Simulation summary

r²SCAN gives Sc₄Ru₃Rh in I4/mmm a CIELAB lightness of 70, an a* coordinate in CIELAB color space of -4, a b* (CIELAB color) of 1 and a CIELAB chroma C* of 4.
r²SCAN shifted to the HSE06 gap gives Na₂CrH₅ in Pnma a refractive index n (λ → ∞) of 1.82, an electronic part of the relative permittivity (εel) of 3.30, a refractive index at 589 nm of 1.87, a long-wavelength birefringence of 0.036, a birefringence Δn at 589 nm of 0.044 and an Abbe's number of 23.